{"compound": "2H-zinc monoselenide", "system": "(10-10) face, 10.3 Å thick layer", "method": "DFT-PBEsol", "specific surface energy [J m⁻²]": 0.37, "measured": "ZnSe (F-43m): surface energy 0.6 J/m² ((110) face, fracture energy, fracture experiments)"}